Simulation summary

Fr2NbSeCl5 (I4mm), -3% uniaxial strain along [001] / r2SCAN+SOC / calculated band gap 1.8 eV